DFT results

At the HSE06@PBE level, the (010) surface of In3AlP4 (Cm) (6.2 Å film) shows an ionization potential of 5.77 eV.

At the LDA level, the (11-20) surface plane of indium scandium nitride InSc2N3 (#156) (6.9 Å thick) shows an ionization potential of 4.37 eV.

According to HSE06@PBE, the (110) surface plane of rock-salt calcium oxide (#225) (13.3 Å thick) has an ionization potential of 4.85 eV.

At the HSE06 level, the (11-20) surface plane of cadmium zinc sulfide CdZnS2 (#160) (9.8 Å thick) shows an ionization potential of 6.71 eV.

According to HSE06, the (010) surface plane of Sb4S3Te3 (#12) (8.1 Å thick) has an ionization potential of 5.21 eV.

According to WC, the (001) surface plane of rock-salt lead telluride (12.9 Å thick) (remark: doubtful: the k-points may have missed a band edge, or a crossing of bands) has an ionization potential of 4.75 eV. Experiment gives PbTe (Fm-3m) an ionisation energy of 4.9 eV (photoemission threshold).

At the LDA level, an ultrathin sheet of MoSeTe (#160) (3-layer stack) (remark: doubtful) shows an ionization potential of 5.69 eV.

According to LDA, a sheet of CrSiTe3 (R-3) (2 layers) has an ionization potential of 5.23 eV.